nitrogen diffusion via O-Si⁴⁺-O around site 79 in amorphous SiO<sub>2</sub> model A (Si-O-Si bond angles of 137° and 138°)
functional: r2SCAN (CP2K, relaxed)
formation energy (reference: atom in c-Si): 3.00 eV
total-energy change for the migration step: -0.147 eV

Ar diffusion via the O–Si⁴⁺–O path around site 5 (∠Si–O–Si = 124° and 117°) in Si(111)/SiO<sub>2</sub> interface model A at a strain of -2.4%
functional: HSE06 (VASP, on relaxed structures)
formation energy (reference: atom in c-Si): -5.16 eV
total-energy change for the migration step: -1.14 eV

Si hopping along CH2(for O)-Si⁴⁺-O at a Si(001)/SiO2 interface, model A (around 3: Si-O-Si 124° and 162°) at -5.0% strain
functional: PET-MAD (a learned potential)
formation energy (reference: atom in c-Si): 4.16 eV
total-energy change for the migration step: 0.405 eV

interfacial Si migration in Si(110)/SiO<sub>2</sub> (model G, entry 55, route Si(0)-C-O, C-substituted Si(+1) site, Si-Si = 2.34 Å, Si-O-Si = 150 deg, strain = -3.0%)
functional: PET-MAD (a learned potential)
formation energy (reference: atom in c-Si): 3.38 eV
total-energy change for the migration step: -2.32 eV

Ge(Si3+ site)-O-Si4+ migration pathway of bismuth in Si(111)/SiO<sub>2</sub> interface structure A (strain -3.8%, across #33, Si-O-Si = 149 deg)
functional: PET-MAD (a learned potential)
formation energy (reference: atom in c-Si): 1.98 eV
total-energy change for the migration step: 5.13 eV

Ge diffusion via the O-Sn-O path (Sn on the Si⁴⁺ site) at a rough SiO<sub>2</sub>/Si(001) interface (around 13, ∠Si-O-Si = 132° and 121°)
functional: r2SCAN (VASP, on a learned potential's structure)
formation energy (reference: atom in c-Si): 0.71 eV
total-energy change for the migration step: 0.719 eV

P hopping along O-Si⁴⁺-O in amorphous SiO2, model A (around 130: Si-O-Si 156° and 130°)
functional: PET-MAD (a learned potential)
formation energy (reference: atom in c-Si): 4.25 eV
total-energy change for the migration step: -0.999 eV

Si diffusion via O–Si⁴⁺–O at the SiO<sub>2</sub>/Si(001) interface strained by -0.1% (model B, hop around site 1, ∠Si–O–Si = 123° and 150°)
functional: HSE06 (CP2K, on relaxed structures)
formation energy (reference: atom in c-Si): 6.66 eV
total-energy change for the migration step: -3.95 eV

(001) Si/SiO<sub>2</sub> interface (model B) with gallium diffusing along Si³⁺-Si³⁺-O (entry #2, Si-Si = 2.26 Å, Si-O-Si = 125°)
functional: PET-MAD (a learned potential)
formation energy (reference: atom in c-Si): 0.984 eV
total-energy change for the migration step: 1.49 eV

H hopping along P(for O)-Si⁴⁺-O in amorphous SiO2, model E (around 120: Si-O-Si 150° and 153°)
functional: PET-MAD (a learned potential)
formation energy (reference: atom in c-Si): -2.89 eV
energy barrier for the hop: 1.96 eV

Tl hopping along O-Si⁴⁺-CH2(for O) at a Si(110)/SiO2 interface, model A (around 29: Si-O-Si 143° and 157°) at -1.2% strain
functional: PET-MAD (a learned potential)
formation energy (reference: atom in c-Si): -2.06 eV
total-energy change for the migration step: 4.83 eV

Tl jump along Si(0)-Si(2+)-O in model A of the SiO<sub>2</sub>/Si(001) interface (entry 20, Si-Si bond length 2.36 Å, Si-O-Si bond angle 139°) at an applied strain of -7.0%
functional: PET-MAD (a learned potential)
formation energy (reference: atom in c-Si): 1.22 eV
total-energy change for the migration step: -0.017 eV

hydrogen diffusion via O-Si⁴⁺-O around site 45 in thick, rough SiO<sub>2</sub>/Si(001) interface model A strained by -1.5% (Si-O-Si bond angles of 156° and 132°)
functional: HSE06
formation energy (reference: atom in c-Si): 0.404 eV
energy barrier for the hop: 1.09 eV

C hopping along C(for Si²⁺)-O-Si²⁺ at a Si(001)/SiO2 interface, model A (across 7: Si-O-Si 138°) at -6.0% strain
functional: PET-MAD (a learned potential)
formation energy (reference: atom in c-Si): 1.86 eV
total-energy change for the migration step: 1.27 eV

As hopping along Si¹⁺-O-Sn(for Si⁴⁺) at a Si(110)/SiO2 interface, model A (across 34: Si-O-Si 164°) at -2.0% strain
functional: r2SCAN (VASP, on a learned potential's structure, spin orbit: False)
formation energy (reference: atom in c-Si): 3.09 eV
total-energy change for the migration step: -0.721 eV

Pd migration along Si⁴⁺-O-Si⁴⁺ in a-SiO<sub>2</sub> (model D, site 6, Si-O-Si bond angle 116°)
functional: r2SCAN (VASP, on a learned potential's structure)
formation energy (reference: atom in c-Si): 2.07 eV
energy barrier for the hop: 0.471 eV

Si hopping along Ge(for Si³⁺)-O-Hf(for Si⁴⁺) at a Si(110)/SiO2 interface, model A (across 1: Si-O-Si 125°) at -0.1% strain
functional: PET-MAD (a learned potential)
formation energy (reference: atom in c-Si): 2.38 eV
total-energy change for the migration step: 1.59 eV

Sb migration along Si³⁺-O-Si⁴⁺ at the Si(110)/SiO<sub>2</sub> interface under -1.2% strain (model A, across site 19, Si-O-Si angle 143°)
functional: r2SCAN (CP2K, relaxed)
formation energy (reference: atom in c-Si): 3.86 eV
total-energy change for the migration step: -2.89 eV
energy barrier for the hop: 0.18 eV

Si migration along the O–Ge–O path (Ge substituting for Si⁴⁺) at the Si(110)/SiO<sub>2</sub> interface under -0.1% strain (model A, around site 8, Si–O–Si angles of 129° and 153°)
functional: HSE06
formation energy (reference: atom in c-Si): 2.31 eV
total-energy change for the migration step: 0.118 eV

Ge hopping along Si¹⁺-Ge(for Si²⁺)-O at a Si(110)/SiO2 interface, model D (entry 71: Si-Si 2.49 Å, Si-O-Si 163°) at +2.0% strain
functional: PET-MAD (a learned potential)
formation energy (reference: atom in c-Si): 2.79 eV
total-energy change for the migration step: -0.476 eV

S diffusion step along O-Si⁴⁺-O (site 128, θ(Si-O-Si) = 166°, 131°) in an amorphous SiO<sub>2</sub> network with a V<sub>O</sub> defect
functional: HSE06
formation energy (reference: atom in c-Si): 0.0822 eV
total-energy change for the migration step: -0.273 eV
energy barrier for the hop: 2.11 eV

Ge hopping along C(for Si²⁺)-O-Si²⁺ at a Si(001)/SiO2 interface, model A (across 7: Si-O-Si 138°) at -6.0% strain
functional: HSE06
formation energy (reference: atom in c-Si): 1.48 eV
total-energy change for the migration step: 1.55 eV

B hopping along Si³⁺-O-Ge(for Si⁴⁺) at a Si(110)/SiO2 interface, model E (across 2: Si-O-Si 121°)
functional: HSE06 (VASP, on a learned potential's structure)
formation energy (reference: atom in c-Si): 3.18 eV
total-energy change for the migration step: -1.24 eV

Bi hopping along Si¹⁺-O-Si²⁺ at a thick rough Si(001)/SiO2 interface, model C (across 14: Si-O-Si 136°) at -1.4% strain
functional: PET-MAD (a learned potential)
formation energy (reference: atom in c-Si): 1.73 eV
energy barrier for the hop: 0.699 eV

As migration along the Ge–NH–Si⁴⁺ path at the Si(111)/SiO<sub>2</sub> interface under -2.5% strain (Ge replacing Si³⁺, NH replacing O, model A, across 33, Si–O–Si angle 149°)
functional: HSE06
formation energy (reference: atom in c-Si): 2.66 eV
total-energy change for the migration step: 1.05 eV

As hopping along Ge(for Si²⁺)-O-Si⁴⁺ at a Si(111)/SiO2 interface, model A (across 5: Si-O-Si 130°) at -5.0% strain
functional: HSE06 (CP2K, on a learned potential's structure, spin orbit: False)
formation energy (reference: atom in c-Si): 3.63 eV
total-energy change for the migration step: 0.579 eV